Computed values

* the transition state of the gas-phase insertion TaH3Cp2 + GeH2 → TaH2(GeH3)Cp2, singlet path: ωB97X-D3(BJ) d(Ta–H) of the breaking bond 1.88 angstrom, Mayer bond order of the breaking Ta–H bond 0.50, length of the forming Ta–Ge bond 2.98 angstrom, MBO of the forming Ta–Ge bond 0.65, length of the forming Ge–H bond 1.72 angstrom, MBO of the forming Ge–H bond 0.45
* gas-phase ligand exchange Ta((CH3)3CN)(N(CH3)2)3 + BH3 → TaH((CH3)3CN)(N(CH3)2)2 + BH2N(CH3)2: ωB97X-D3(BJ) Ta-H bond length in the first product (bond formed by the reaction) 1.82 angstrom, Mayer bond order between the newly bonded Ta and H atoms in the first product 0.98, first product's Hirshfeld charge on tantalum 0.59 e, r_B–N (new bond in product 2) 1.39 angstrom, B–N Mayer bond order in the second product (new bond) 1.45, Hirshfeld (stockholder) charge on the second product's B atom 0.10 e
* gas-phase formation of TaH2(CH3O)3 and SiH3OCH3 from TaH(CH3O)4 and SiH4 via ligand exchange: ωB97X-D3(BJ) Ta-H bond length in the first product (bond formed by the reaction) 1.79 angstrom, Mayer bond order between the newly bonded Ta and H atoms in the first product 0.98, first product's Hirshfeld charge on tantalum 0.70 e, r_Si–O (new bond in product 2) 1.65 angstrom, Si–O Mayer bond order in the second product (new bond) 1.13, Hirshfeld (stockholder) charge on the second product's Si atom 0.38 e
* transition state of the gas-phase insertion TaH3Cp2 + SiHCl → TaH2(SiH2Cl)Cp2, on the singlet potential energy surface: ωB97X-D3(BJ) d(Ta–H) of the breaking bond 1.86 angstrom, Mayer bond order of the breaking Ta–H bond 0.45, length of the forming Ta–Si bond 2.90 angstrom, MBO of the forming Ta–Si bond 0.61, length of the forming Si–H bond 1.65 angstrom, MBO of the forming Si–H bond 0.48